Simulation summary

The (010) surface of Y4Pt9Al24 (space group C2/m) was studied in r2SCAN, where its E_vac − EF equals 4.29 eV.
The (210) surface of tetragonal Zr6GeSb (space group P-4) was studied in r2SCAN, where its E_vac − EF equals 3.64 eV.
Within r2SCAN+rVV10, the (0001) surface of trigonal In3Te2 (space group P-3m1) is found to have an E_vac − EF of 5.24 eV.
The (211) surface of cubic Mo3Sc (space group Fm-3m) was studied in r2SCAN, where its E_vac − EF equals 3.56 eV.
Within r2SCAN, the (101) surface of orthorhombic CoFeP (space group Pnma) is found to have an E_vac − EF of 4.51 eV.
The (130) surface of CrB-type nickel monoboride (no spin) was studied in r2SCAN, where its E_vac − EF equals 5.32 eV.
Within r2SCAN, the (001) surface of orthorhombic Bi2TlNi (space group Pnma) (no spin) is found to have an E_vac − EF of 3.87 eV.
Within r2SCAN, the (001) surface of tetragonal Pt5HfMg (space group P4/mmm) is found to have an E_vac − EF of 3.22 eV.